Computed values

Crystal, Case, Theory, Remark, Lowest-formation-energy charge state with the Fermi level at the valence band edge of 4H-SiC [e], Stable charge state at the CBM of 4H-SiC [e]
C interstitial near the Al2O3/4H-SiC(0001) interface, "0.5 Å inside the a-Al2O3 layer from interface 2, the (000-1) C face of 4H-SiC, (1 C, 3 Si) bonding in the +2 charge state, (2 Al, 1 C, 1 Si) in the -4 charge state", HSE06 hybrid DFT, one site in one model; shallow levels aren't counted; includes a wider rearrangement of the stack; involves a charge that breaks a bond of the interface's own; the defect moves or rebonds away from this site; its depth differs with its charge, 2, -4
O vacancy with added 2 H near the interface of SiO2 on the polar faces of 4H-SiC, "depth 2.6 Å in a-SiO2 from interface 1, on Si-face 4H-SiC (0001)", r2SCAN meta-GGA, one site in one model; shallow levels aren't counted; includes a wider rearrangement of the stack; its rebonding leaves an atom further out short of a bond, 2, 0.00